Within r²SCAN+U, CsCeMnCl$_{7}$ (space group P4$_{2}$/mmc) is found to have a largest atomic moment of 4.47 μB, a magnetisation of 0.00 T and a lead of parallel spins over the best other order of -7 meV per magnetic atom.
Within DFT-r2SCAN, α-Ga$_{2}$O$_{3}$ (spin-restricted) is found to have a density of 6.46 g/cm³ and a cohesive energy of 4.91 eV/atom. Experiment gives Ga2O3 (C2/m) a cohesive energy of 4.94 eV per atom (heats of formation). Experiment gives Ga2O3 (corundum, R-3c) a density of 6.44 g/cm³ (calculated from unit cell).